First-principles data

Q: What does LDA give for Si-doped tetragonal HfO2 (P42/nmc, 12.5% cation substitution) with dopants sequentially filling adjacent cation planes perpendicular to the a axis of the polar phase (Hf28Si4O64 cell at its equilibrium lattice parameters) (remark: not checked against measurements; the tetragonal cell is distorted, and is tetragonal only on average)?
A: The shortest edge of the pseudocubic cell is 4.995 Å, the middle edge of the pseudocubic cell is 5.029 Å and the longest edge of the pseudocubic cell is 5.063 Å.

Q: What does LDA give for antipolar orthorhombic (Pbca) HfO2 with uncompensated vacancies on 1.56% of the O sites (clamped to the polar phase's (001) plane at -2% biaxial strain, in its own lowest orientation, Hf32O63 cell) (remark: not checked against measurements)?
A: The shortest edge of the pseudocubic cell is 4.877 Å, the middle edge of the pseudocubic cell is 5.078 Å and the longest edge of the pseudocubic cell is 5.178 Å.

Q: What does PBEsol give for the tetragonal polymorph of HfO2 (P42/nmc) with 3.12% of its cation sites taken by Lu and 3.12% by Ta (cell and ions relaxed to zero stress, single Hf30LuTaO64 SQS cell) (remark: not checked against measurements)?
A: The shortest edge of the pseudocubic cell is 5.050 Å, the middle edge of the pseudocubic cell is 5.052 Å and the longest edge of the pseudocubic cell is 5.172 Å.

Task: estimate the HSE06 result for lanthanum and niobium co-doped ZrO2, monoclinic P21/c polymorph, 6.25% and 6.25% of cation sites respectively (cell and ions relaxed to zero stress, single Zr28La2Nb2O64 SQS cell) (remark: not checked against measurements).
Answer: shortest edge of the pseudocubic cell 5.180 Å, middle edge of the pseudocubic cell 5.214 Å and longest edge of the pseudocubic cell 5.366 Å

Q: What does LDA give for Hf0.5Zr0.5O2:Gd (Pca2₁, 6.25% cation-site substitution, 1.56% of O sites vacant for charge balance) (in-plane lattice fixed to the polar phase's (111) plane at -3% biaxial strain, most stable orientation of this phase, one Hf15Zr15Gd2O63 special quasirandom structure) (remark: not checked against measurements)?
A: The shortest edge of the pseudocubic cell is 4.980 Å, the middle edge of the pseudocubic cell is 5.013 Å and the longest edge of the pseudocubic cell is 5.139 Å.

Q: What does r2SCAN give for Ce:Hf0.5Zr0.5O2 in the antipolar Pbca phase, 6.25 cation% Ce (in-plane lattice fixed to the polar phase's (001) plane at -1% biaxial strain, most stable orientation of this phase, one Hf15Zr15Ce2O64 special quasirandom structure) (remark: not checked against measurements)?
A: The shortest edge of the pseudocubic cell is 5.028 Å, the middle edge of the pseudocubic cell is 5.130 Å and the longest edge of the pseudocubic cell is 5.233 Å.

Task: estimate the r2SCAN result for antipolar orthorhombic (Pbca) Hf0.5Zr0.5O2 with Ca on 3.12% of the cation sites and compensating vacancies on 1.56% of the O sites (clamped to the polar phase's (001) plane at -2% biaxial strain, in its own lowest orientation, one quasi-random Zr16Hf15CaO63 cell) (remark: not checked against measurements).
Answer: shortest edge of the pseudocubic cell 4.954 Å, middle edge of the pseudocubic cell 5.164 Å and longest edge of the pseudocubic cell 5.268 Å

Q: What does LDA give for antipolar orthorhombic (Pbca) ZrO2 with Ge on 3.12% of cation sites and uncompensated O vacancies on 3.12% of O sites (cell and ions relaxed to zero stress, single Zr31GeO62 SQS cell) (remark: not checked against measurements)?
A: The shortest edge of the pseudocubic cell is 4.977 Å, the middle edge of the pseudocubic cell is 5.041 Å and the longest edge of the pseudocubic cell is 5.210 Å.

Task: estimate the r2SCAN result for polar orthorhombic (Pca21) ZrO2 (clamped to the polar phase's (001) plane at -3% biaxial strain, in its own lowest orientation) (remark: not checked against measurements).
Answer: shortest edge of the pseudocubic cell 4.920 Å, middle edge of the pseudocubic cell 5.127 Å and longest edge of the pseudocubic cell 5.340 Å

Q: What does r²SCAN+rVV10 give for tetragonal (P42/nmc) ZrO2 with Gd on 3.12% of the cation sites, Sc on 3.12% of the cation sites and compensating vacancies on 1.56% of the O sites (stress-free, one quasi-random Zr30GdScO63 cell) (remark: not checked against measurements)?
A: The shortest edge of the pseudocubic cell is 5.092 Å, the middle edge of the pseudocubic cell is 5.092 Å and the longest edge of the pseudocubic cell is 5.188 Å.

Q: What does LDA give for P42/nmc tetragonal ZrO2 containing 6.25% titanium on the metal sites (in-plane lattice fixed to the polar phase's (001) plane at -1% biaxial strain, most stable orientation of this phase, one Zr30Ti2O64 special quasirandom structure) (remark: not checked against measurements)?
A: The shortest edge of the pseudocubic cell is 4.945 Å, the middle edge of the pseudocubic cell is 5.040 Å and the longest edge of the pseudocubic cell is 5.149 Å.

Q: What does r2SCAN give for P42/nmc tetragonal ZrO2 containing 6.25% cerium on the metal sites (cell and ions relaxed to zero stress, single Zr30Ce2O64 SQS cell)?
A: The shortest edge of the pseudocubic cell is 5.114 Å, the middle edge of the pseudocubic cell is 5.116 Å and the longest edge of the pseudocubic cell is 5.244 Å.

Task: estimate the r2SCAN result for P42/nmc tetragonal ZrO2 containing 6.25% germanium on the metal sites (in-plane lattice fixed to the polar phase's (111) plane at 0% biaxial strain, most stable orientation of this phase, one Zr30Ge2O64 special quasirandom structure) (remark: not checked against measurements).
Answer: shortest edge of the pseudocubic cell 5.074 Å, middle edge of the pseudocubic cell 5.087 Å and longest edge of the pseudocubic cell 5.243 Å

Q: What does LDA give for monoclinic (P21/c) ZrO2 with Y on 12.5% of the cation sites and compensating vacancies on 3.12% of the O sites, with the dopants filling adjacent cation planes in turn, normal to the polar phase's b axis (stress-free, Zr28Y4O62 cell) (remark: not checked against measurements)?
A: The shortest edge of the pseudocubic cell is 5.134 Å, the middle edge of the pseudocubic cell is 5.196 Å and the longest edge of the pseudocubic cell is 5.254 Å.

Q: What does LDA give for monoclinic (P21/c) ZrO2 with La on 6.25% of the cation sites and compensating vacancies on 1.56% of the O sites (stress-free, one quasi-random Zr30La2O63 cell) (remark: not checked against measurements)?
A: The shortest edge of the pseudocubic cell is 5.106 Å, the middle edge of the pseudocubic cell is 5.220 Å and the longest edge of the pseudocubic cell is 5.246 Å.

Task: estimate the PBEsol result for monoclinic P21/c HfO2 with 6.25% cation-site In doping and 1.56% of O sites vacant for charge compensation (in-plane lattice fixed to the polar phase's (001) plane at 0% biaxial strain, most stable orientation of this phase, one Hf30In2O63 special quasirandom structure) (remark: not checked against measurements).
Answer: shortest edge of the pseudocubic cell 5.028 Å, middle edge of the pseudocubic cell 5.231 Å and longest edge of the pseudocubic cell 5.273 Å

Task: estimate the LDA result for Al-doped t-Hf0.5Zr0.5O2 (P42/nmc) with 6.25% cation substitution, 1.56% charge-compensating and 3.12% uncompensated O vacancies per O site (cell and ions relaxed to zero stress, single Hf15Zr15Al2O61 SQS cell) (remark: not checked against measurements).
Answer: shortest edge of the pseudocubic cell 4.992 Å, middle edge of the pseudocubic cell 4.995 Å and longest edge of the pseudocubic cell 5.081 Å

Q: What does LDA give for monoclinic (P21/c) HfO2 with Ba on 3.12% of the cation sites and compensating vacancies on 1.56% of the O sites (clamped to the polar phase's (111) plane at +1% biaxial strain, in its own lowest orientation, one quasi-random Hf31BaO63 cell) (remark: not checked against measurements)?
A: The shortest edge of the pseudocubic cell is 4.876 Å, the middle edge of the pseudocubic cell is 5.039 Å and the longest edge of the pseudocubic cell is 5.249 Å.

Q: What does LDA give for antipolar Pbca-ZrO2 with 3.12% of the host cations replaced by barium and 1.56% of the oxygen sites left vacant to compensate (in-plane lattice fixed to the polar phase's (001) plane at +3% biaxial strain, most stable orientation of this phase, one Zr31BaO63 special quasirandom structure) (remark: not checked against measurements)?
A: The shortest edge of the pseudocubic cell is 4.871 Å, the middle edge of the pseudocubic cell is 5.168 Å and the longest edge of the pseudocubic cell is 5.389 Å.

Task: estimate the PBEsol result for tetragonal (P42/nmc) HfO2 with Ti on 6.25% of the cation sites (clamped to the polar phase's (001) plane at -1% biaxial strain, in its own lowest orientation, one quasi-random Hf30Ti2O64 cell) (remark: not checked against measurements; the tetragonal cell is distorted, and is tetragonal only on average).
Answer: shortest edge of the pseudocubic cell 4.949 Å, middle edge of the pseudocubic cell 5.113 Å and longest edge of the pseudocubic cell 5.167 Å

Q: What does r2SCAN give for Si:Hf0.5Zr0.5O2 in the antipolar Pbca phase, 6.25 cation% Si (in-plane lattice fixed to the polar phase's (001) plane at +3% biaxial strain, most stable orientation of this phase, one Hf15Zr15Si2O64 special quasirandom structure) (remark: not checked against measurements)?
A: The shortest edge of the pseudocubic cell is 4.892 Å, the middle edge of the pseudocubic cell is 5.185 Å and the longest edge of the pseudocubic cell is 5.479 Å.

Q: What does LDA give for t-ZrO2:Ga (P42/nmc) with 12.5% Ga on the cation sublattice and 3.12% charge-compensating V_O on the O sublattice (in-plane lattice fixed to the polar phase's (111) plane at -2% biaxial strain, most stable orientation of this phase, one Zr28Ga4O62 special quasirandom structure) (remark: not checked against measurements; the tetragonal cell is distorted, and is tetragonal only on average)?
A: The shortest edge of the pseudocubic cell is 5.009 Å, the middle edge of the pseudocubic cell is 5.044 Å and the longest edge of the pseudocubic cell is 5.090 Å.

Task: estimate the r²SCAN+rVV10 result for P42/nmc tetragonal HfO2 containing 12.5% titanium on the metal sites (in-plane lattice fixed to the polar phase's (111) plane at -2% biaxial strain, most stable orientation of this phase, one Hf28Ti4O64 special quasirandom structure) (remark: not checked against measurements; the tetragonal cell is distorted, and is tetragonal only on average; the atoms moved further after the cell was relaxed, which leaves some stress).
Answer: shortest edge of the pseudocubic cell 5.015 Å, middle edge of the pseudocubic cell 5.023 Å and longest edge of the pseudocubic cell 5.209 Å

Q: What does r2SCAN give for tetragonal (P42/nmc) Hf0.5Zr0.5O2 with Ge on 6.25% of the cation sites (clamped to the polar phase's (001) plane at -2% biaxial strain, in its own lowest orientation, one quasi-random Hf15Zr15Ge2O64 cell) (remark: not checked against measurements)?
A: The shortest edge of the pseudocubic cell is 4.928 Å, the middle edge of the pseudocubic cell is 5.117 Å and the longest edge of the pseudocubic cell is 5.196 Å.